First-principles data

hexagonal CaRh6Si3As (P-6m2)
functional: DFT-r2SCAN
calcium electric field gradient (Vzz): -1.92 ×10²¹ V/m²
asymmetry parameter of the electric field gradient at Ca: 0.00
Ca quadrupolar coupling constant CQ (absolute value): 1.90 MHz
frequency of the uppermost Ca NQR line: 0.406 MHz
silicon electric field gradient (Vzz): 3.15 ×10²¹ V/m²
asymmetry parameter of the electric field gradient at Si: 0.55